Simulation summary

Compound & Case & Theory & Result \\
\hline
cyclo[CH$_{2}$CH$_{2}$CH$_{2}$CH$_{2}$CH] surface species on molybdenum (111) & - & rev-vdW-DF2 & net Bader charge on the adsorbate -0.50 e; work function change on adsorption (one adsorbate per 1.2 nm²) -0.53 eV; highest harmonic wavenumber of the adsorbate 2998 cm-1 \\
HCHO adsorbed on bare Cu(111) & coverage 1.14 per nm², intact & r2SCAN+rVV10 & net Bader charge on the adsorbate -0.51 e; work function change on adsorption -0.32 eV \\